Computed values

Si–N bond cleavage by H3PO4 together with H3O⁺ in the silicon nitride cluster model Si(OH)F2-NHSiH3 in aqueous solution, 3 further explicit waters, etchant at 1 mol/L, its parts already together, associative path / ωB97M-V/C-PCM//B3LYP-D4 (remark: this method missed its lab check; the change with temperature is unreliable; ωB97M-V's Si-N barriers are far below those from measured etch rates) / log10 of the Eyring rate per bond in s⁻¹ (80 °C, 1 mol/L of preassociated etchant) 1.3 / log10 of the Eyring rate per bond in s⁻¹ (160 °C, 1 mol/L of preassociated etchant) 1.3
A-lanthanum sesquioxide, Cu_La center, net spin 1 μB at charge -1 and 0 μB at charge -2 / HSE06 + one-dimensional multiphonon theory (remark: it has rearranged away from the named sites; one vibration describes it poorly; such values missed their lab check badly, and real capture can be far faster) / direct multiphonon capture cross-section at 300 K (electron capture at charge -1) 1.7e-18 cm² / direct multiphonon capture cross-section at 150 K (electron capture at charge -1) 3.3e-19 cm² / direct multiphonon capture cross-section at 450 K (electron capture at charge -1) 4.2e-18 cm² / direct multiphonon capture coefficient at 300 K (electron capture at charge -1) 1.9e-11 cm³/s / activation energy of the capture cross-section near 300 K (electron capture at charge -1) 0.06 eV
Ce-substituted InGaZnO4 (R3m, 11.1% of the In sublattice, 1.4×10²¹ cm⁻³), crystal with Ga and Zn in separate layers, periodic array of neutral dopants, at the undoped r2SCAN lattice, no spin-orbit coupling / r²SCAN (remark: not checked against measurements; dopant states pin the Fermi level, so the carrier count is an estimate) / mean energy of the lowest majority-spin Ce f level in the conduction band (above the valence band edge) 2.62 eV / bottom of the lowest majority-spin Ce f level in the conduction band (above the valence band edge) 2.59 eV / top of the lowest majority-spin Ce f level in the conduction band (above the valence band edge) 2.69 eV / filling of the lowest majority-spin Ce f level in the conduction band 74 % / share on Ce of the lowest majority-spin Ce f level in the conduction band 93 %
SiCl4/C54-TiSi2(111) (Si termination, I precoverage 5.9 nm⁻²), 1.36 nm² cell / rev-vdW-DF2 (remark: this method missed its lab check on clean surfaces; the layer has a lower arrangement that the search missed) / adsorption energy (negative if bound) -0.40 eV / change in adsorption energy from the clean surface (positive if weaker) -0.01 eV
uncovered (0001) face of cobalt, band of the C-H stretch of CH bonded to two C and Co (2 modes per cell) at the reacting site after the step aniline → NHPh* + H* (aniline dissociates at a bond to H), 0.8 nm² cell / r2SCAN+rVV10 (remark: the product may have lower forms) / mean length of the stretching bonds 1.084 Å / Cartesian force constant between the bond's two atoms (along the bond) 32.6 eV/Å²
a 5-layer stack of BN in Ab Ba Cb Ba Ab stacking, sites lettered from the bottom, anions in capitals / optB86b-vdW (remark: not checked against measurements; this method probably binds layers somewhat too strongly) / interlayer binding energy (per interface) 25.44 meV/Å²
α-cristobalite SiO2(101) with 4.9 single silanols per nm², band of the antisymmetric C-H stretch of CH3 bonded to C (the higher in wavenumber of 2 such; one mode per cell) at the reacting site after the step O-MoCl4* + BEt3 → O-MoEtCl3* + BEt2Cl (earlier: MoCl5 binds at O-H and loses Cl as HCl), 1.6 nm² cell / rev-vdW-DF2 (remark: not checked against measurements; the product may have lower forms) / infrared intensity (per cell, field normal to the surface) 0.1 km/mol
HfO2/Si(001), Hf atom (bonded to 7 O at 2.04 to 2.36 Å; 3.1 Å from the defect's centre; 3.0 Å into the amorphous HfO2 from the interface) at an O vacancy with added 2 H (charge 0; at the interface) in a stack / HSE06 ΔSCF (remark: atoms' shifts narrowly missed their lab check; one small model of the interface; the frozen core made Hf's shifts 21% too large in test molecules) / core-level Hf 4f binding-energy shift (relative to the same atom without the defect) -0.12 eV